Calculated properties

Within HSE06, a neutral phosphorus vacancy (VP) (8-fold site) in tetragonal Ca1 P3 Rh4 in #123 (32-atom cell) is found to have a density of states within about 0.4 eV of the Fermi level of 0.258 states/eV per atom.
Substitutional manganese on the copper site (MnCu) in tetragonal Cu2 La1 Mg6 in #123 (12.5% Mn) was studied in r2SCAN+rVV10 (remark: doubtful: the k-mesh, or the interpolation on it, may be too coarse), where its density of states within about 0.4 eV of the Fermi level equals 0.514 states/eV per atom and its spin polarisation near the Fermi level equals -1.85 %.
Within PBEsol, a neutral Zr vacancy in ZrNiInSe3 in Cmcm (36-atom cell) is found to have a density of states within about 0.4 eV of the Fermi level of 0.585 states/eV per atom.
Within PBEsol, rhombohedral In5 Sn1 in #155 (remark: doubtful) is found to have a density of states within about 0.4 eV of the Fermi level of 0.536 states/eV per atom.
Within rVV10, orthorhombic Se4 Sn1 Zr1 in #31 is found to have a density of states within about 0.4 eV of the Fermi level of 0.368 states/eV per atom, a shear modulus (Hill average) of 12.77 GPa, a Young's modulus (Hill average) of 34.10 GPa and a Poisson's ratio (Hill average) of 0.335.
A neutral molybdenum vacancy (VMo) in tetragonal Cr4 Mo1 in #87 (25-atom cell) was studied in HSE06 (remark: doubtful: the average over energy may be far from the value at the Fermi level itself, and can even change the other way), where its density of states within about 0.4 eV of the Fermi level equals 0.527 states/eV per atom.
A neutral cobalt antisite on the palladium site (CoPd) in tetragonal Co2 Pd1 Sc3 in #123 (24-atom cell) was studied in HSE06, where its density of states within about 0.4 eV of the Fermi level equals 0.336 states/eV per atom, its spin polarisation near the Fermi level equals 31.68 %, its net spin moment of the cell equals 3.193 μB and its largest spin moment on one atom equals 1.600 μB.
tetragonal As3 Si1 Ti2 in #115 was studied in r2SCAN, where its density of states within about 0.4 eV of the Fermi level equals 0.311 states/eV per atom.
Within PBEsol, substitutional arsenic on the tellurium site (AsTe) in rhombohedral Ge1 Sc2 Te1 in #166 (1 in 7) is found to have a density of states within about 0.4 eV of the Fermi level of 0.316 states/eV per atom.
NaFe2BiO6 in R3 was studied in PBEsol (remark: doubtful: the moment doesn't fit the electron count, so bands are partly filled on this k-mesh), where its density of states within about 0.4 eV of the Fermi level equals 0.358 states/eV per atom, its spin polarisation near the Fermi level equals -25.14 % and its largest spin moment on one atom equals 2.602 μB.
Within AM05, substitutional indium on the gold site (InAu) (next to 6 Sb) in cubic Au4 Ge1 Sb3 in #221 (1 in 16) is found to have a density of states within about 0.4 eV of the Fermi level of 0.432 states/eV per atom.
Within PBEsol, a neutral copper antisite on the titanium site (CuTi) (site 2 of 3) in tetragonal Al4 Cu1 Ti5 in #123 (40-atom cell) is found to have a density of states within about 0.4 eV of the Fermi level of 0.869 states/eV per atom.
Within r2SCAN+D3(BJ), Hf4SSe3Te4 in Pm is found to have a density of states within about 0.4 eV of the Fermi level of 0.123 states/eV per atom.
Within TPSS, substitutional cadmium on the gallium site (CdGa) in tetragonal Ga1 Mg5 Sn1 in #123 (1 in 8) (remark: doubtful) is found to have a density of states within about 0.4 eV of the Fermi level of 0.289 states/eV per atom.
Within vdW-DF2, tetragonal Ga2 Ru1 V5 in #115 is found to have a density of states within about 0.4 eV of the Fermi level of 1.157 states/eV per atom.
Within r2SCAN, LaAuZnAs2 in P3m1 is found to have a density of states within about 0.4 eV of the Fermi level of 0.082 states/eV per atom.
Within HSE12s, substitutional titanium on the tungsten site (TiW) in cubic Ba1 O12 W4 in #229 (1 in 8) is found to have a density of states within about 0.4 eV of the Fermi level of 0.105 states/eV per atom.
Within optPBE-vdW, monoclinic In6 La5 Y1 in #12 is found to have a density of states within about 0.4 eV of the Fermi level of 0.777 states/eV per atom.
monoclinic Au4 Bi2 Ge1 in #11 was studied in HSE06, where its density of states within about 0.4 eV of the Fermi level equals 0.339 states/eV per atom.
Cu3Au-type MnPt3 was studied in PBEsol, where its density of states within about 0.4 eV of the Fermi level equals 0.844 states/eV per atom, its spin polarisation near the Fermi level equals 37.17 % and its largest spin moment on one atom equals 3.768 μB. Experimentally, MnPt3 (Pm-3m) has an ordered moment of 3.64 μB (Cu3Au type, for Mn, ordered state).
Within optB88-vdW, a neutral indium antisite on the aluminum site (InAl) (3-fold site) in monoclinic Al2 As1 In4 N5 in #8 (36-atom cell) is found to have a density of states within about 0.4 eV of the Fermi level of 0.074 states/eV per atom.
LaY2Mn4Sn4 in Immm was studied in r2SCAN, where its density of states within about 0.4 eV of the Fermi level equals 0.618 states/eV per atom, its spin polarisation near the Fermi level equals -52.29 %, its largest spin moment on one atom equals 4.103 μB and its energy of mixing from La3Mn4Sn4 and Y3Mn4Sn4 in the Immm structure equals -10.29 meV/atom.
Within PBEsol, a neutral platinum vacancy (VPt) in monoclinic Au1 Bi6 Pt1 in #12 (32-atom cell) is found to have a density of states within about 0.4 eV of the Fermi level of 0.483 states/eV per atom.
trigonal Ga1 Ru1 U1 in #157 was studied in LDA, where its density of states within about 0.4 eV of the Fermi level equals 1.827 states/eV per atom, its spin polarisation near the Fermi level equals 35.19 % and its largest spin moment on one atom equals 1.111 μB.
Within r2SCAN, a neutral tin vacancy (VSn) in half-Heusler MgPtSn (24-atom cell) (remark: doubtful) is found to have a density of states within about 0.4 eV of the Fermi level of 0.449 states/eV per atom.
Within mBEEF, rhombohedral Ag2 Ba4 Ga1 in #166 is found to have a density of states within about 0.4 eV of the Fermi level of 0.757 states/eV per atom.
Within HSE06, tetragonal Cu3 S4 Ti1 in #121 is found to have a density of states within about 0.4 eV of the Fermi level of 0.593 states/eV per atom.
Within SCAN, tetragonal ordered Pt3Al0.5Ga0.5 in #121 is found to have a density of states within about 0.4 eV of the Fermi level of 0.467 states/eV per atom.
Within MVS, substitutional aluminum on the platinum site (AlPt) (next to 8 Co and 4 Pt) in tetragonal Co2 Fe3 Ni2 Pt7 in #123 (14.3% Al) is found to have a density of states within about 0.4 eV of the Fermi level of 0.832 states/eV per atom, a spin polarisation near the Fermi level of -64.13 %, a net spin moment of the cell of 16.52 μB and a largest spin moment on one atom of 3.224 μB.
Within HSE06, orthorhombic Mg1 Pt3 in #65 is found to have a density of states within about 0.4 eV of the Fermi level of 0.530 states/eV per atom, a shear modulus (Hill average) of 77.81 GPa, a Young's modulus (Hill average) of 207.3 GPa and a Poisson's ratio (Hill average) of 0.332.
Substitutional boron on the nitrogen site (BN) (site 2 of 5) in rhombohedral ordered Hf0.6Zr0.2Ti0.2N in #160 (1 in 20) was studied in r2SCAN+SOC, where its density of states within about 0.4 eV of the Fermi level equals 0.316 states/eV per atom.
Within PBEsol, a neutral cobalt antisite on the ruthenium site (CoRu) in tetragonal Co1 Mo1 Ru1 Ti3 in #99 (24-atom cell) is found to have a density of states within about 0.4 eV of the Fermi level of 0.822 states/eV per atom.